Calculated properties

Formula	Symmetry	Method	Result
rutile zinc fluoride	-	PBEsol	static k value 8
Cu12Sn3Sb	Pmm2	PBEsol	atomic volume 14 A^3/atom